DFT results

Q: What does TPSSh give for CsAlSeS (Ama2, orthorhombic) (remark: doubtful: it includes the strain energy of another functional's geometry)?
A: The mixing enthalpy with respect to Ama2 CsAlS<sub>2</sub> and Ama2 CsAlSe<sub>2</sub> is -5.566 meV/atom.